DFT results

H-passivated Si(111) (initially one H per top-layer Si) with HF added at a coverage of 1.7 nm⁻², recoil ejection of F from the surface, kick along the outward normal to the F atom, which has 1 F-Si bond to the surface and lies 0.10 Å below the highest atom, 1.15 nm² cell at 0 K, one trajectory after a recoil of 4.324 eV, the departing fragment being the kicked atoms with any ligands that hung on them, less any that have broken away by r2SCAN molecular dynamics (remark: may be off, as the trajectory didn't conserve energy well) → force pulling the departing fragment back at t = 8.28 fs 2.64 eV/Å, force pulling the departing fragment back at t = 17.27 fs 3.73 eV/Å, force pulling the departing fragment back at t = 35.27 fs 1.44 eV/Å, force pulling the departing fragment back at t = 56.27 fs 2.90 eV/Å, force pulling the departing fragment back at t = 101.27 fs 2.89 eV/Å, force pulling the departing fragment back at t = 218.27 fs 1.04 eV/Å
initially bare Al(110), then modified (added Br: 2.2 per nm²), recoil ejection of Br from the surface, kick along the outward normal to the Br atom, which has 1 Br-Al bond to the surface and is outermost, 0.90 nm² cell at 0 K, one trajectory after a recoil of 3.346 eV, the departing fragment being the kicked atoms with any ligands that hung on them, less any that have broken away by r2SCAN molecular dynamics → force pulling the departing fragment back at t = 21.57 fs 1.90 eV/Å, force pulling the departing fragment back at t = 40.65 fs 1.92 eV/Å, force pulling the departing fragment back at t = 71.81 fs 2.05 eV/Å, force pulling the departing fragment back at t = 124.84 fs -3.70 eV/Å, force pulling the departing fragment back at t = 156 fs 1.91 eV/Å, force pulling the departing fragment back at t = 239.95 fs -3.72 eV/Å